DFT results

Ru2W3C2N3 (space group P-6m2) | r2SCAN meta-GGA | E_form 0.15 eV/atom
Au3Ni (space group P4/mmm) | EAM (force field) | average volume per atom 15.5 Å³ per atom
AuNb4C2S (space group P-6m2) | r2SCAN meta-GGA | density ρ 9.017 g/cm3 | average distance from each atom to its closest neighbor 2.327 Å | lattice parameter a 3.268 Å | cell parameter along the c axis 12.44 Å | average distance from the Nb site to its 3 nearest neighbors 2.198 Å
PtS (space group P4_2/mmc), -1% uniaxial strain along [100] | r2SCAN meta-GGA | computed energy gap 0.74 eV [experiment: unstrained PtS (P42/mmc): optical gap 0.8 eV (300 K, direct)]
AlFeGe (space group P4/nmm) | SCAN | computed energy gap 0.00 eV
AgNCO (space group Cmcm) | MACE-MPA-0+D3(BJ) (machine-learned potential) (remark: without LO-TO splitting) | maximum zone-center phonon frequency (no LO-TO splitting) 2036 cm⁻¹
ordered Na2AgBr2.5Cl0.5 (space group Cmmm) | r2SCAN meta-GGA | E_form -1.46 eV/atom
ordered K2S0.5Se0.5 (space group R-3m) | HSE06 hybrid DFT | computed direct gap Eg,dir 3.122 eV
AlNa3AsP (space group C2/m) | DFT (PBEsol) | average volume per atom 23.1 Å³ per atom
IrIn2 (space group C2/m) | HISS | DOS within ~0.2 eV of EF 0.298 states/eV per atom
rock-salt GaN (space group Fm-3m), +1% uniaxial strain along [001] | sX-LDA | computed direct gap Eg,dir 3.490 eV [experiment: unstrained GaN (wurtzite, P63mc): band gap 3.3 eV]
Au2ThCs2Te4 (space group C2/m) | MS0 | average volume per atom 39.2 Å³ per atom
SbAlSe3 (space group R3m) | optB86b-vdW | C33 42.18 GPa | C44 12.83 GPa | isotropic Poisson ratio (VRH) 0.287
In4SiO8 (space group C2/m) | HSE06 hybrid DFT (remark: without LO-TO splitting) | maximum zone-center phonon frequency (no LO-TO splitting) 914 cm⁻¹
V4Ti2CN5 (space group P3m1) | TM | net spin moment 0.15 μ_B/atom
CuHf3 (space group P4/mmm), on the lattice of Hf3Pd | LAK | DOS within ~0.2 eV of EF 0.955 states/eV per atom | average vF 2.118 10⁵ m/s
YNaSeTe (space group I2_12_12_1) | r2SCAN meta-GGA (remark: doubtful: it relaxed to a cell whose proportions differ from the given one's by over 8%) | reciprocal of the direction-averaged inverse hole effective mass 0.983 m_e
In4B2As3Sb3 (space group P3m1) | PET-OMat-S (machine-learned potential) | softest optical mode frequency at q = 0 (negative if unstable) 23.58 cm⁻¹
BaCsBr3 (space group Pnma) | DFT (PBEsol) | transverse wave speed cT in a polycrystalline solid 1.210 km s⁻¹ | Debye temperature derived from elastic moduli 118.0 K
Ni2HfCa (space group P4/mmm) | DFT (PBEsol) | DOS within ~0.2 eV of EF 0.633 states/eV per atom | average vF 4.135 10⁵ m/s | Voigt–Reuss–Hill shear modulus 41.62 GPa | Young's modulus (Voigt–Reuss–Hill average) 107.5 GPa | C11 153.4 GPa | C12 66.26 GPa
Al2ZnPtBa (space group I4mm) | DFT (PBEsol) | softest optical mode frequency at q = 0 (negative if unstable) 80.93 cm⁻¹ | basal-plane ρe-ph at room temperature 29.96 μΩ·cm | phonon contribution to the c-axis resistivity at room temperature 56.91 μΩ·cm | λ 0.763 | electron mean free path λ (300 K) 3.866 nm
TiMn2Ga (space group Fm-3m), -1.2% biaxial strain in the (001) plane | r2SCAN meta-GGA (remark: doubtful) | net spin moment 1.18 μ_B/atom
ScAl3B8 (space group P6/mmm) | PET-OMAD-S (machine-learned potential) | average volume per atom 8.8 Å³ per atom
SnSeS (space group P2/m) | rVV10 | softest optical mode frequency at q = 0 (negative if unstable) 59.83 cm⁻¹